Simulation summary

Task: estimate the PBE result for the (110) surface of TiTaNbC3 in I4mm, tetragonal (8.9 Å film).
Answer: surface energy 1.47 J/m2